r2SCAN+rVV10 run on monoclinic NpPb2Na3Se6 (C2/m, no. 12) finished: states at the Fermi level = 0.32 per eV per atom
r²SCAN run on tetragonal Sc2Y2La (P4/mbm, no. 127) finished: states at the Fermi level = 1.06 per eV per atom